Computed values

Hf(OEt)4 adsorbed on amorphous SiO2 with 4.1 Si-CH3 per nm², not dissociated, surface concentration 0.34E14 cm-2 / rev-vdW-DF2//r²SCAN+rVV10 (remark: not checked against measurements; one small patch, and a learned potential made the glass; counts from the monomer, though the vapour can be largely dimers) / adsorption energy, negative when adsorption is favourable -0.78 eV